crystal, space group, method, electronic density of states near the Fermi level (within about 0.4 eV) [states/eV per atom], electron spin polarization in an energy window around EF [%], maximum spin magnetic moment on a single atom [Bohr magnetons]
FeCoPtNi intermetallic, "Pmmm, No. 47", BLYP, 0.847, -54.94, 2.929